First-principles data

## Ca2ZnSi3 in Fmmm
r2SCAN results
minimum Si–Si interatomic distance: 2.33 Å
nearest-neighbour bond length d(Zn–Si): 2.33 Å
nearest-neighbour bond length d(Ca–Si): 3.16 Å
nearest-neighbour bond length d(Ca–Zn): 3.20 Å

## ScMnC2 in P63/mmc
r2SCAN results
formation energy per atom: -0.38 eV/atom